First-principles data

Crystal  System  Functional  Remark  Result
amorphous SiO2 with 4.1 OH per nm²  reaction O-H* + Hf(NMe2)4 → O-Hf(NMe2)3* + HNMe2 (Hf(NMe2)4 = tetrakis(dimethylamido)hafnium) at a full inhibitor layer of acetic acid (bound by AcOH + OH* → C2H3O2* + H2O; 3.4 per nm²), 1.45 nm² cell, gas at 10 Pa  transition-state theory on optB88-vdW//r2SCAN+rVV10  not checked against measurements; from a constrained structure, not a true saddle; one patch of a glass that a learned potential made; the slab has a lower form; with estimated vibrations  common logarithm of the net per-site reaction rate in s⁻¹ at 150 °C, competition from other reactions ignored -4.8; common logarithm of the net per-site reaction rate in s⁻¹ at 250 °C, competition from other reactions ignored -4.9; common logarithm of the net per-site reaction rate in s⁻¹ at 350 °C, competition from other reactions ignored -5.0
solid C6H20N4Si (SMILES CN(C)N[Si](C)(C)NN(C)C)  molecular crystal, space group P-1, 2 formula units per primitive cell  rev-vdW-DF2  this method missed its lab check on differences between like compounds; melting and decomposition are ignored; a very soft mode may overstate the entropy and pressure; this functional's sublimation energies depend on the pseudopotentials  log10(p_vap/Pa) at -25 °C -0.4; log10(p_vap/Pa) at 25 °C 2.6; log10(p_vap/Pa) at 75 °C 4.8; sublimation point at 1 Torr 288 K
the aqueous cleavage of the Si-N bond of Si(OH)3-NHSiH3 (a cluster model of silicon nitride) by F⁻  no further explicit waters, etchant at 1 mol/L, associative path  ωB97M-V/C-PCM//B3LYP-D4  this method missed its lab check; with so few waters the separated reactants lie too high, so the etchant seems too reactive; ωB97M-V's Si-N barriers are far below those from measured etch rates  overall free-energy barrier ΔG‡ (25 °C, largest climb from the reactants or any earlier minimum) 72.5 kJ/mol; log10 of the Eyring rate constant per bond (s⁻¹) at 25 °C and 1 M etchant 0.1
(110) slab in vacuum with 2 cation layers cleaved from bulk α-PbO₂-type TiO₂ (space group Pbcn)  indices based on a 4.5 × 5.5 × 4.9 Å unit cell, bare surfaces  PBEsol on r2SCAN+rVV10 geometries  not checked against measurements  surface formation energy (mean of both faces) 0.87 J m⁻²; absolute value of the vacuum-level discontinuity across the film 0.00 eV
metathesis reaction WOCl₄ + SiH₂Cl₂ → WH(O)Cl₃ + SiHCl₃ in the gas phase  -  CCSD(T)//ωB97X-D3(BJ)  not checked against measurements  enthalpy of reaction at 298 K -16.7 kJ/mol
gas-phase reaction GaH2(NHtBu) → GaH2(NH2) + Me2C=CH2  -  PBE0-D3(BJ)  -  size of the imaginary frequency along the reaction coordinate at the transition state 1358 1/cm; C···H separation in the TS structure for the bond undergoing scission 1.655 Å; N···C separation in the TS structure for the bond undergoing scission 1.593 Å; length of the incipient N-H bond at the first-order saddle point 1.164 Å
gas-phase dissociative ionization e⁻ + YEtCl2 → YCl2 + C2H5⁺ + 2 e⁻  -  ωB97M-V//ωB97X-D3(BJ)  not checked against measurements  thermochemical threshold at 0 K 10.85 eV
wurtzite ZnO doped with 25% Cd on the cation sites  fully relaxed, single Zn₃₆Cd₁₂O₄₈ SQS  DFT-HSE06  not checked against measurements  clamped static relative permittivity perpendicular to the c axis 8.64; static dielectric constant along c at fixed strain 9.70